Relaxed structures from a DFT study of the Si vacancy at the C core of the Lomer edge dislocation in SiC (F-43m)

They can include metastable forms and reference structures, such as a clean host or a free molecule. Learned potentials proposed many of the starting structures, and made any amorphous part.

The defect in the dipole's cell (C280Si279), relaxed in r2SCAN:
559
Lattice="15.3561 -15.482 -1.5404 15.3562 15.482 1.5401 0 0 12.3218" pbc="T T T"
Si 15.289 -13.816 0
C 13.861 -12.652 -0.009
C 16.951 -12.722 -0.001
Si 15.741 -9.399 -0.002
Si 18.824 -9.438 0.002
Si 12.726 -9.328 -0.008
Si 9.726 -9.209 -0.01
C 14.264 -8.273 -0.006
C 17.305 -8.305 0
C 20.427 -8.345 0.005
C 8.187 -8.201 -0.01
C 11.265 -8.212 -0.011
Si 6.647 -5.165 -0.006
Si 9.721 -5.163 -0.008
Si 12.727 -5.074 -0.007
Si 15.722 -4.991 -0.003
Si 18.811 -4.946 0.002
Si 21.959 -4.858 0.016
Si 25.11 -4.846 0.023
C 8.184 -4.178 -0.006
C 5.177 -4.061 -0.004
C 11.191 -4.06 -0.006
C 14.155 -3.908 -0.004
C 17.202 -3.863 -0.001
C 20.325 -3.787 0.006
C 23.539 -3.652 0.031
C 26.729 -3.739 0.038
Si 7.035 -1.038 -0.004
Si 9.334 -1.038 -0.004
Si 4.178 -0.676 -0.001
Si 12.194 -0.675 -0.002
Si 1.13 -0.579 0.001
Si 15.249 -0.581 0.001
Si 18.364 -0.515 0.006
Si 28.75 -0.511 0
Si 21.594 -0.353 0.024
Si 25.582 -0.262 0.067
C 24.442 1.266 0.152
C 24.835 2.38 1.123
C 26.184 2.935 1.444
C 15.086 -14.899 1.542
Si 14.06 -11.571 1.533
Si 17.117 -11.63 1.54
C 18.754 -10.557 1.541
C 15.652 -10.494 1.535
C 12.641 -10.413 1.508
Si 8.186 -7.188 1.531
Si 11.266 -7.19 1.531
Si 14.277 -7.202 1.533
Si 17.317 -7.192 1.54
Si 20.429 -7.194 1.546
C 6.641 -6.181 1.533
C 9.73 -6.179 1.531
C 12.77 -6.122 1.533
C 15.776 -6.087 1.537
C 18.857 -6.073 1.543
Si 8.183 -3.174 1.534
Si 5.249 -3.018 1.536
Si 11.117 -3.016 1.535
Si 14.029 -2.822 1.537
Si 17.079 -2.761 1.539
Si 20.233 -2.66 1.544
C 6.768 -2.048 1.536
C 9.598 -2.048 1.536
C 3.93 -1.758 1.539
C 12.436 -1.757 1.538
C 15.449 -1.67 1.54
C 18.534 -1.615 1.542
C 28.538 -1.594 1.546
Si 6.231 1.44 1.54
Si 10.136 1.44 1.54
Si 3.039 1.601 1.54
Si 13.322 1.602 1.541
Si 16.418 1.663 1.543
Si 27.597 1.743 1.513
C 8.183 2.417 1.542
C 4.774 2.66 1.541
C 11.589 2.661 1.542
C 14.76 2.761 1.542
C 17.826 2.827 1.541
C 20.764 3.018 1.542
C 23.706 3.182 1.514
Si 6.619 5.956 1.546
Si 9.749 5.957 1.547
Si 12.899 6.048 1.546
Si 15.983 6.085 1.543
Si 19 6.148 1.542
Si 22.013 6.254 1.541
C 8.183 7.124 1.55
C 11.294 7.143 1.55
C 14.415 7.184 1.546
C 17.46 7.211 1.541
C 20.472 7.257 1.538
Si 18.998 10.404 1.538
Si 15.998 10.495 1.543
C 14.516 11.63 1.546
C 17.569 11.573 1.54
Si 23.538 -7.191 1.55
C 21.982 -6.021 1.551
Si 26.812 -2.588 1.586
Si 23.51 -2.471 1.58
C 21.733 -1.479 1.552
C 25.286 -1.314 1.627
Si 19.459 1.75 1.553
Si 22.322 1.993 1.614
Si 12.898 10.562 1.56
Si 26.427 4.05 3.046
Si 15.328 -13.816 3.082
C 16.976 -12.721 3.081
C 13.934 -12.645 3.081
Si 15.74 -9.4 3.076
Si 18.824 -9.437 3.082
Si 12.719 -9.341 3.06
Si 9.727 -9.22 3.065
C 14.26 -8.28 3.067
C 17.305 -8.305 3.079
C 20.427 -8.345 3.085
C 8.189 -8.207 3.065
C 11.264 -8.217 3.066
Si 6.647 -5.165 3.074
Si 9.72 -5.163 3.072
Si 12.726 -5.074 3.074
Si 15.72 -4.991 3.077
Si 18.809 -4.945 3.083
Si 21.956 -4.86 3.09
Si 25.11 -4.85 3.094
C 8.184 -4.178 3.074
C 5.177 -4.061 3.076
C 11.19 -4.06 3.075
C 14.153 -3.908 3.077
C 17.199 -3.862 3.08
C 20.321 -3.786 3.086
C 26.737 -3.756 3.095
C 23.533 -3.662 3.097
Si 7.035 -1.039 3.077
Si 9.331 -1.038 3.077
Si 4.181 -0.675 3.079
Si 12.183 -0.675 3.079
Si 1.139 -0.578 3.081
Si 15.22 -0.582 3.081
Si 18.292 -0.521 3.084
Si 28.764 -0.502 3.079
Si 21.452 -0.363 3.096
C 5.898 0.38 3.08
C 10.467 0.381 3.08
C 2.805 0.519 3.08
C 13.556 0.519 3.081
C 16.623 0.577 3.082
C 19.666 0.655 3.086
C 27.396 0.703 3.072
C 22.552 1.011 3.102
Si 8.184 3.586 3.083
Si 4.905 3.767 3.082
Si 11.463 3.769 3.083
Si 14.605 3.854 3.083
Si 17.662 3.912 3.082
Si 20.627 4.061 3.081
Si 23.598 4.221 3.056
C 6.592 4.792 3.084
C 9.774 4.793 3.086
C 12.966 4.929 3.085
C 16.068 4.993 3.082
C 19.071 5.09 3.078
C 22.057 5.209 3.053
C 25.075 5.262 3.063
Si 11.289 8.295 3.09
Si 14.401 8.298 3.086
Si 17.446 8.281 3.081
Si 20.464 8.283 3.075
C 12.858 9.424 3.091
C 15.945 9.4 3.083
C 18.958 9.355 3.078
C 9.736 9.469 3.095
Si 14.637 12.73 3.085
Si 17.692 12.66 3.08
C 16.271 13.815 3.082
Si 25.586 -0.14 3.231
Si 24.881 1.891 4.545
C 23.602 3.202 4.549
C 15.074 -14.902 4.621
Si 14.08 -11.562 4.617
Si 17.127 -11.627 4.621
C 18.761 -10.555 4.622
C 15.666 -10.487 4.619
C 12.671 -10.388 4.604
Si 8.185 -7.193 4.606
Si 11.267 -7.193 4.607
Si 14.277 -7.204 4.609
Si 17.318 -7.192 4.62
Si 20.43 -7.194 4.625
Si 23.539 -7.191 4.629
C 6.641 -6.184 4.611
C 9.729 -6.183 4.61
C 12.769 -6.123 4.612
C 15.776 -6.088 4.615
C 18.857 -6.073 4.623
C 21.982 -6.022 4.629
Si 8.183 -3.175 4.615
Si 5.249 -3.018 4.617
Si 11.117 -3.017 4.616
Si 14.028 -2.823 4.618
Si 17.076 -2.763 4.624
Si 20.23 -2.667 4.631
Si 26.823 -2.634 4.631
Si 23.521 -2.503 4.633
C 6.768 -2.049 4.617
C 9.598 -2.048 4.617
C 3.931 -1.758 4.619
C 12.434 -1.758 4.618
C 15.446 -1.671 4.621
C 18.529 -1.617 4.626
C 28.536 -1.598 4.621
C 21.726 -1.489 4.635
Si 6.237 1.44 4.621
Si 10.133 1.44 4.621
Si 3.054 1.602 4.621
Si 13.316 1.603 4.622
Si 16.403 1.664 4.622
Si 19.426 1.75 4.617
Si 27.682 1.772 4.616
Si 22.257 2.011 4.575
C 8.184 2.416 4.623
C 4.782 2.66 4.622
C 11.586 2.662 4.623
C 14.751 2.762 4.623
C 17.804 2.829 4.624
C 20.709 3.026 4.627
C 26.378 3.013 4.591
Si 6.619 5.956 4.625
Si 9.749 5.958 4.627
Si 12.898 6.048 4.625
Si 15.983 6.085 4.622
Si 19.001 6.146 4.616
Si 22.021 6.236 4.596
C 8.183 7.124 4.628
C 11.294 7.143 4.628
C 14.415 7.184 4.625
C 17.461 7.21 4.619
C 20.478 7.248 4.606
Si 18.998 10.404 4.617
Si 15.999 10.494 4.623
Si 12.902 10.556 4.628
C 14.517 11.629 4.625
C 17.569 11.573 4.62
C 25.315 -1.447 4.653
Si 12.735 -9.324 6.14
Si 9.725 -9.224 6.132
C 8.187 -8.21 6.143
C 11.264 -8.218 6.144
Si 20.61 4.075 6.149
Si 26.474 4.074 6.121
Si 23.566 4.217 6.1
C 22.037 5.222 6.128
C 25.071 5.242 6.133
Si 20.466 8.277 6.148
Si 15.32 -13.818 6.159
C 13.92 -12.651 6.157
C 16.972 -12.721 6.16
Si 15.748 -9.395 6.157
Si 18.828 -9.436 6.163
C 14.271 -8.269 6.151
C 17.31 -8.302 6.161
C 20.43 -8.344 6.166
Si 6.647 -5.168 6.153
Si 9.72 -5.166 6.152
Si 12.726 -5.076 6.154
Si 15.72 -4.994 6.159
Si 18.809 -4.948 6.166
Si 21.957 -4.866 6.171
Si 25.114 -4.859 6.173
C 8.183 -4.18 6.154
C 5.178 -4.063 6.156
C 11.189 -4.062 6.155
C 14.153 -3.91 6.158
C 17.2 -3.865 6.163
C 20.322 -3.792 6.171
C 26.745 -3.771 6.174
C 23.536 -3.673 6.175
Si 7.035 -1.039 6.157
Si 9.333 -1.038 6.157
Si 4.179 -0.676 6.16
Si 12.19 -0.675 6.159
Si 1.131 -0.581 6.161
Si 15.238 -0.582 6.16
Si 18.339 -0.518 6.162
Si 28.737 -0.511 6.162
Si 21.528 -0.371 6.164
Si 25.528 -0.38 6.2
C 5.898 0.38 6.16
C 10.47 0.38 6.16
C 2.803 0.518 6.161
C 13.566 0.518 6.161
C 16.651 0.577 6.162
C 19.746 0.667 6.164
C 27.333 0.677 6.158
C 22.717 1.046 6.173
C 24.332 1.026 6.182
Si 8.185 3.587 6.164
Si 4.909 3.768 6.163
Si 11.462 3.769 6.164
Si 14.601 3.855 6.164
Si 17.653 3.915 6.161
C 6.595 4.793 6.165
C 9.774 4.794 6.166
C 12.965 4.93 6.166
C 16.062 4.995 6.164
C 19.058 5.097 6.16
Si 11.29 8.294 6.169
Si 14.402 8.297 6.165
Si 17.446 8.28 6.159
C 12.859 9.423 6.167
C 15.946 9.399 6.162
C 18.96 9.352 6.154
C 9.737 9.467 6.171
Si 14.638 12.73 6.164
Si 17.693 12.659 6.16
C 16.273 13.814 6.161
C 15.072 -14.903 7.7
Si 14.08 -11.562 7.692
Si 17.127 -11.628 7.7
C 18.761 -10.555 7.703
C 15.665 -10.488 7.698
C 12.681 -10.374 7.683
Si 8.184 -7.195 7.686
Si 11.265 -7.195 7.686
Si 14.279 -7.201 7.694
Si 17.32 -7.192 7.703
Si 20.431 -7.194 7.708
Si 23.54 -7.192 7.711
C 6.64 -6.186 7.693
C 9.728 -6.185 7.691
C 12.769 -6.125 7.693
C 15.778 -6.087 7.7
C 18.859 -6.073 7.707
C 21.984 -6.022 7.713
Si 8.184 -3.175 7.695
Si 5.25 -3.019 7.697
Si 11.119 -3.018 7.695
Si 14.033 -2.822 7.698
Si 17.086 -2.76 7.702
Si 20.245 -2.665 7.709
Si 26.831 -2.659 7.722
Si 23.532 -2.529 7.721
C 6.769 -2.049 7.697
C 9.599 -2.049 7.697
C 3.931 -1.759 7.7
C 12.438 -1.758 7.699
C 15.455 -1.671 7.701
C 18.547 -1.613 7.705
C 28.532 -1.607 7.706
C 21.76 -1.48 7.714
C 25.317 -1.481 7.742
Si 6.236 1.44 7.701
Si 10.136 1.44 7.702
Si 3.052 1.601 7.701
Si 13.321 1.602 7.702
Si 16.41 1.662 7.702
Si 19.433 1.752 7.701
Si 27.655 1.757 7.691
Si 22.25 2.072 7.695
Si 24.831 2.076 7.685
C 8.185 2.416 7.704
C 4.782 2.66 7.702
C 11.589 2.662 7.704
C 14.755 2.761 7.703
C 17.81 2.828 7.703
C 20.699 3.038 7.703
C 26.386 3.039 7.676
C 23.545 3.306 7.677
Si 6.621 5.957 7.706
Si 9.749 5.958 7.708
Si 12.898 6.049 7.706
Si 15.98 6.087 7.704
Si 18.995 6.151 7.697
Si 22.011 6.245 7.672
C 8.184 7.125 7.709
C 11.295 7.144 7.709
C 14.413 7.186 7.707
C 17.457 7.213 7.701
C 20.471 7.254 7.687
Si 19 10.4 7.697
Si 12.906 10.548 7.709
Si 16.001 10.493 7.702
C 14.519 11.627 7.704
C 17.571 11.571 7.7
Si 15.322 -13.818 9.238
C 16.971 -12.722 9.24
C 13.923 -12.65 9.234
Si 15.744 -9.398 9.238
Si 18.826 -9.437 9.244
Si 12.731 -9.323 9.225
Si 9.724 -9.211 9.221
C 14.269 -8.271 9.237
C 17.307 -8.305 9.242
C 20.429 -8.345 9.247
C 8.184 -8.205 9.232
C 11.264 -8.215 9.231
Si 6.647 -5.167 9.234
Si 9.721 -5.165 9.232
Si 12.728 -5.075 9.234
Si 15.724 -4.99 9.24
Si 18.814 -4.944 9.247
C 8.184 -4.179 9.234
C 5.178 -4.063 9.237
C 11.191 -4.061 9.235
C 14.156 -3.908 9.238
C 17.206 -3.861 9.244
Si 7.036 -1.039 9.237
Si 9.334 -1.038 9.237
Si 4.179 -0.677 9.24
Si 12.193 -0.675 9.24
Si 1.13 -0.582 9.241
Si 15.244 -0.582 9.241
Si 18.349 -0.517 9.244
Si 28.739 -0.513 9.242
C 5.897 0.38 9.241
C 10.473 0.38 9.241
C 2.801 0.517 9.241
C 13.571 0.517 9.242
C 16.659 0.576 9.243
C 19.758 0.669 9.245
C 27.332 0.677 9.238
Si 8.186 3.587 9.245
Si 4.909 3.768 9.243
Si 11.463 3.769 9.245
Si 14.604 3.854 9.244
Si 17.655 3.914 9.243
Si 20.61 4.086 9.241
Si 26.487 4.105 9.2
Si 23.543 4.284 9.205
C 6.595 4.793 9.246
C 9.775 4.794 9.247
C 12.966 4.93 9.246
C 16.064 4.995 9.245
C 19.056 5.099 9.242
C 22.014 5.258 9.228
C 25.075 5.263 9.221
Si 14.402 8.298 9.248
Si 17.445 8.28 9.242
Si 20.465 8.276 9.232
C 15.946 9.4 9.244
C 18.96 9.351 9.238
Si 14.638 12.727 9.245
Si 17.693 12.657 9.24
C 16.271 13.812 9.242
Si 21.961 -4.866 9.256
Si 25.115 -4.86 9.261
C 20.332 -3.784 9.253
C 26.741 -3.766 9.272
C 23.541 -3.673 9.266
Si 21.544 -0.365 9.25
Si 25.542 -0.358 9.268
C 22.729 1.065 9.252
C 24.355 1.064 9.259
Si 11.291 8.294 9.252
C 12.859 9.423 9.253
C 9.739 9.466 9.256
Si 24.858 2.131 10.737
C 26.408 3.059 10.743
C 15.07 -14.901 10.78
Si 14.069 -11.568 10.775
Si 17.119 -11.63 10.781
C 18.755 -10.557 10.783
C 15.656 -10.492 10.779
C 12.668 -10.384 10.774
Si 8.184 -7.188 10.772
Si 11.267 -7.189 10.771
Si 14.279 -7.2 10.777
Si 17.318 -7.192 10.782
Si 20.431 -7.194 10.789
Si 23.54 -7.191 10.794
C 6.64 -6.182 10.775
C 9.729 -6.181 10.772
C 12.77 -6.122 10.774
C 15.778 -6.087 10.779
C 18.858 -6.073 10.785
C 21.984 -6.02 10.796
Si 8.184 -3.175 10.775
Si 5.25 -3.018 10.777
Si 11.12 -3.017 10.776
Si 14.035 -2.821 10.779
Si 17.09 -2.757 10.784
Si 20.25 -2.657 10.793
Si 26.821 -2.628 10.816
Si 23.533 -2.508 10.81
C 6.769 -2.048 10.777
C 9.6 -2.048 10.777
C 3.93 -1.758 10.78
C 12.44 -1.758 10.779
C 15.458 -1.67 10.782
C 18.554 -1.61 10.786
C 28.534 -1.602 10.787
C 21.772 -1.467 10.798
C 25.304 -1.408 10.844
Si 6.235 1.439 10.781
Si 10.138 1.44 10.782
Si 3.051 1.601 10.781
Si 13.325 1.601 10.783
Si 16.418 1.661 10.784
Si 19.446 1.751 10.787
Si 27.667 1.761 10.765
Si 22.273 2.079 10.798
C 8.185 2.416 10.784
C 4.78 2.66 10.782
C 11.591 2.661 10.784
C 14.76 2.76 10.784
C 17.819 2.826 10.784
C 20.715 3.037 10.787
C 23.551 3.329 10.755
Si 6.62 5.956 10.788
Si 9.749 5.958 10.789
Si 12.898 6.049 10.788
Si 15.981 6.087 10.786
Si 18.996 6.149 10.784
Si 22.008 6.255 10.773
C 8.185 7.125 10.791
C 11.295 7.144 10.792
C 14.414 7.186 10.789
C 17.458 7.212 10.784
C 20.468 7.257 10.781
Si 19 10.402 10.779
Si 16 10.493 10.784
Si 12.905 10.55 10.799
C 14.518 11.626 10.787
C 17.57 11.572 10.781
C 5.896 0.38 12.321
C 10.473 0.38 12.321
C 2.799 0.518 12.321
C 13.573 0.518 12.322
C 16.667 0.577 12.324
C 19.784 0.67 12.327
C 27.346 0.676 12.306
Si 8.184 3.586 12.325
Si 4.905 3.767 12.324
Si 11.463 3.769 12.325
Si 14.605 3.854 12.325
Si 17.66 3.912 12.325
Si 20.616 4.069 12.337
Si 26.473 4.107 12.267
Si 23.549 4.276 12.289
C 6.593 4.792 12.326
C 9.775 4.794 12.327
C 12.967 4.929 12.326
C 16.067 4.993 12.324
C 19.064 5.094 12.324
C 22.024 5.241 12.33
C 25.069 5.262 12.31
Si 11.29 8.296 12.335
Si 14.401 8.299 12.331
Si 17.445 8.281 12.324
Si 20.463 8.283 12.32
C 12.856 9.427 12.339
C 15.945 9.4 12.326
C 18.958 9.355 12.32
C 9.738 9.469 12.342
Si 14.637 12.727 12.325
Si 17.692 12.659 12.322
C 16.27 13.814 12.323
C 22.818 1.092 12.355
